## Q³ α-cristobalite SiO2(101) surface (4.9 SiOH nm⁻²), band of the bend of CH bonded to two C and Hf (the 4th highest in wavenumber of 5 such; 2 modes per cell) at the reacting site after the step O-Hf(C5H5)(NMe2)(OH)* + H2O → O-Hf(C5H5)(OH)2* + HNMe2 (earlier: HfCp(NMe2)3 binds at O-H and loses NMe2 as HNMe2, then H2O replaces the grafted group's NMe2 with OH, releasing HNMe2), cell covering 1.6 square nanometres
DFT-PBEsol results
remark: not checked against measurements; the product may have lower forms
infrared intensity per cell for polarization perpendicular to the surface: 0.2 km/mol

## bare Ru(0001), band of the bend of CH bonded to two C and Ru (the 7th highest in wavenumber of 7 such; one mode per cell) at the reacting site after the step C5H5* → C5H4* + H* (earlier: Cp is adsorbed alone), 1.0 nm² cell
r2SCAN+rVV10 results
remark: not checked against measurements; the product may have lower forms
infrared intensity per cell for polarization perpendicular to the surface: 0.0 km/mol

## amorphous HfO2 slab bearing 6.7 OH per square nanometer of surface, band of the bend of OH bonded to Hf and Mo (mixed with the bend of OH bonded to two Hf; one mode per cell) at the reacting site after the step O-H* + MoO2Cl2 → O-MoO2Cl* + HCl, cell covering 1.2 square nanometres
rev-vdW-DF2 results
remark: not checked against measurements; one small patch, and a learned potential made the glass; the product may have lower forms
infrared intensity per cell for polarization perpendicular to the surface: 20 km/mol

## β-Si3N4(0001) with 6.0 NH2 and 6.0 NH per nm², band of the free N-H stretch of hydrogen-bonded NH2 bonded to Si (the lower in wavenumber of 2 such; one mode per cell) at the reacting site after the step N-HfCl(NH2)2* + NH3 → N-Hf(NH2)3* + HCl (earlier: HfCl4 binds at N-H and loses Cl as HCl, then NH3 replaces the grafted group's Cl with NH2, releasing HCl (twice)), 1.5 nm² cell
DFT-PBEsol results
remark: not checked against measurements; the product may have lower forms; rough, from few k-points
per-cell infrared absorption intensity summed over x and y in the surface plane: 28 km/mol